{"formula": "low-density non-crystalline InGaZnO4 (mass density 5.53 g/cm³)", "case": "Ga atom (bonded to 4 O; 3.83 Å from the defect) at interstitial H (charge +1; as a hydroxyl; nearest metals In at 2.5 Å, Zn at 2.6 Å, Zn at 2.8 Å, Ga at 2.9 Å and Zn at 3.2 Å)", "xc": "r2SCAN meta-GGA", "remark": "not checked against measurements; a learned potential made the glass; without the cell's charged background, about 0.2 eV higher per unit of positive charge; with the core hole its sign may differ", "initial-state Ga 1s core-level binding energy shift relative to the Ga average in the defect-free film [eV]": -0.19, "change in the atom's initial-state Ga 1s binding energy on introducing the defect [eV]": 0.17}